Simulation summary

compound; symmetry; theory; bulk modulus [GPa]
Ta₄CdC₃; P6₃/mmc; PET-OMAD-S (machine-learned potential); 194